Simulation summary

## gas-phase dissociation n-Si4H10⁻ → SiH3SiH2SiH2 + SiH3⁻, parent molecule: tetrasilane
ωB97M-V//ωB97X-D3(BJ) results
remark: not checked against measurements
dissociation energy at 0 K: 1.88 eV

## Ge–O bond cleavage in Ge(OH)3-OGe(OH)3 (a cluster model of GeO2) by HF in aqueous solution, 1 M etchant, 3 more waters treated explicitly, associative channel
LC-ωPBE-D3(BJ)/SMD//B3LYP-D4 results
remark: this method missed its lab check; in ωB97M-V/SMD it lies below a neighboring minimum, so is no barrier from that side
Gibbs energy of the second transition state relative to the separated reactants (H transfer, 25 °C): 16.9 kJ/mol